Simulation summary

| Formula | Space group | System | Functional | Remark | Result |
|---|---|---|---|---|---|
| zinc-blende phase of Al0.67Sc0.33N in which magnesium substitutes for 2.08% of the cations and oxygen for 2.08% of the anions | - | stress-free, Al31Sc16MgN47O SQS supercell, one configuration | r2SCAN+rVV10 | - | effective CN of N 3.8; average bond length of N 1.950 Å; effective CN of O 3.7; average bond length of O 1.994 Å |
| Si(100)-(2×1), with one OH and one H on each dimer, and every OH on the same side of the row | - | etch step (*Si)2(*SiH)Si(OH) + HF(g) → (*Si)(*SiH)SiF(OH) + *SiH (HF breaking the Si-Si back bond), 1.18 nm² cell | transition-state theory on HSE06-D3(BJ)//r2SCAN+rVV10 | r2SCAN+rVV10 missed its lab check on barriers | log10 of the reaction rate per free site (s⁻¹) from the gas at 1 Torr and 250 °C -9.2; log10 of the reaction rate per free site (s⁻¹) from the gas at 1 Torr and 600 °C -4.3; log10 k_ads→TS (s⁻¹) at 25 °C, adsorbed state as reactant -19.0; log10 k_ads→TS (s⁻¹) at 250 °C, adsorbed state as reactant -5.2; log10 k_ads→TS (s⁻¹) at 600 °C, adsorbed state as reactant 2.2 |
| aluminum- and vanadium-doped TiO2 anatase (1 Al and 1 V in place of titanium in 8 formula units) | - | stress-free P2 structure, lowest-energy arrangement identified, parent anatase axes, a ≤ b | r2SCAN+rVV10 | not checked against measurements; functionals disagree on whether it's polar; includes local shifts around the defects | mean Ti polar displacement ⟨ua⟩ 0.004 Å; site-averaged Ti polar displacement δb 0.004 Å; average c-axis polar displacement of titanium atoms 0.000 Å |
| AlMe3 adsorbed on fluorinated bixbyite In2O3(111), with 3.4 bridging F per nm² | - | adsorbed as the whole molecule, 0.56 per square nanometre | RPBE-D3//r2SCAN+rVV10 | not checked against measurements; at best metastable, as a reacted form is lower in r2SCAN+rVV10 | adsorption energy referenced to half a gas-phase Al2Me6 dimer -1.00 eV |
| Zr2Si | I4/mcm | interstitial O | r²SCAN | - | defect relaxation volume (192-site supercell) 8.8 Å^3; d_min(defect–Zr) 2.07 Å |
| single gas-phase pair of neutral B and Bi atoms | - | lowest potential curve found, separated-atom asymptote set to zero | scalar-relativistic LDA | not checked against measurements; lacks spin-orbit coupling, which matters here | two-body interaction energy at 0.8 Å separation 143.3 eV; two-body interaction energy at 0.9 Å separation 88.97 eV; two-body interaction energy at 1 Å separation 56.10 eV; two-body interaction energy at 1.1 Å separation 35.37 eV; two-body interaction energy at 1.2 Å separation 21.85 eV; two-body interaction energy at 1.3 Å separation 12.84 eV |
| Mo(110) surface with a 1/2 ML (2×1) oxygen overlayer in threefold sites | - | Mo atom (in F4Mo; bonded to 4 F, and to 2 O of the surface) of reacted MoF6 (split into F4Mo (on Mo and O) and 2 × F (on Mo)), surface coverage 0.89 nm⁻² | PBEsol ΔSCF on r2SCAN+rVV10 geometries | its lab check passed, but had no case like this; other products may be lower; less sure for a transition metal in a compound | BE(Mo 3d5/2) relative to the Fermi edge with single-line experimental calibration 230.43 eV; XPS chemical shift of Mo 3d5/2 from the substrate component 2.54 eV |
| TS for the gas-phase reaction of SiCl(CH3)3 with SiH(OSiH3)3 to give SiH(CH3)3 and SiCl(OSiH3)3 | - | singlet path; second reactant: a molecular model of a hydride; surface modeled: silica | ωB97X-D3(BJ) | - | Si-Cl distance (forming bond) 2.71 Å; Mayer bond order (MBO) of the Si–Cl bond being formed 0.33 |
| dissociative electron capture by gaseous MnBr(CO)4 to form the MnBr(CO)3⁻ anion and neutral CO | - | - | ωB97M-V//ωB97X-D3(BJ) | not checked against measurements; the double hybrid and the other functionals disagree | thermodynamic energy threshold E_thr at 0 K -1.00 eV |
| clean (110) surface of tungsten | - | reaction HfCp(NMe2)3 → C11H22HfN3* + H* (by C-H scission; HfCp(NMe2)3 = (cyclopentadienyl)tris(dimethylamido)hafnium) at a full inhibitor layer of N,N-dimethylaniline (bound by PhNMe2 → C8H10N* + ½ H2; 2.0 per nm²), 1.48 nm² supercell, gas pressure 10 Pa | transition-state theory on rev-vdW-DF2//r2SCAN+rVV10 | not checked against measurements; with estimated vibrations | Arrhenius Ea of the reaction from the adsorbed state at 250 °C 1.49 eV; log10 of the first-order rate constant for reaction of the adsorbed species, in s⁻¹, at 250 °C -6.2; log10 of the reaction probability per impingement at T = 250 °C -18.5 |
| surface reaction RuH* + H* → Ru* + H2* on the Al-terminated RuAl(100) surface | - | - | RPBE//rev-vdW-DF2 | the saddle is only one stage's, and another may be higher; DFT didn't follow the whole path; the top lies below the separated reactants or products | barrier height from the separately adsorbed reactants 0.07 eV |
| HF-assisted hydrolysis of the Si–Si bond in the silicon cluster model SiH2(SiH3)-SiH3 in aqueous solution | - | 3 extra explicit H2O, [etchant] = 1 M, direct route, no adduct | ωB97M-V/SMD//B3LYP-D4 | this method missed its lab check | gas-phase electronic energy term in the Gibbs free energy barrier ΔG‡ at 25 °C 136.8 kJ/mol; solvation contribution to the Gibbs free energy of activation (implicit solvent, 25 °C) -40.5 kJ/mol; ΔZPVE term in ΔG‡ (25 °C) -5.3 kJ/mol; thermal enthalpy contribution to ΔG‡ at 25 °C 1.6 kJ/mol; entropic contribution (−TΔS‡) to the Gibbs free energy of activation at 25 °C 47.2 kJ/mol |
| gas-phase reaction Ag(NEtMe) → AgH + MeN=CHMe | - | - | transition-state theory on r2SCAN-D4//PBE0-D3(BJ) | not checked against measurements | log10 of the high-pressure-limit unimolecular rate constant k∞ in s⁻¹ at 200 °C -2.9; log10 of the high-pressure-limit unimolecular rate constant k∞ in s⁻¹ at 300 °C -0.1; log10 of the high-pressure-limit unimolecular rate constant k∞ in s⁻¹ at 400 °C 2.0 |
| H/Si(001)-(2×1), H-covered everywhere but the reaction site | - | reaction B2H6(g) → BH3* + BH3(g) (dissociative adsorption; one BH3 stays on the Si atom) at the two atoms of one dimer (bare Si and bare P), 2.36 nm² slab cell | RPBE//r2SCAN+rVV10 | r2SCAN+rVV10 missed its lab check on barriers; a lower path may exist; no saddle was found | ΔE‡ (from the adsorbed state) 1.08 eV; overall energy barrier including desorption (largest rise from any state to a later one) 1.25 eV |
| anatase TiO2 co-doped with 1 Ga substituting for Ti and 1 interstitial H per 8 formula units | - | lowest-energy configuration found, zero stress, space group P1 | r2SCAN+rVV10 | not checked against measurements | calculated E_gap 2.5 eV |
| amorphous SiO2 with 4.1 OH/nm² | - | band of the bend of OH bonded to Si (mixed with the Si-O stretch of OH bonded to Si; one mode per cell) at the reacting site after the step O-H* + O-SiCl3* → (O)2SiCl2* + HCl (earlier: SiCl4 binds at O-H and loses Cl as HCl), lateral cell size 1.5 nm² | r2SCAN+rVV10 | not checked against measurements; one small patch, and a learned potential made the glass; the product may have lower forms | out-of-plane IR intensity per cell 50 km/mol |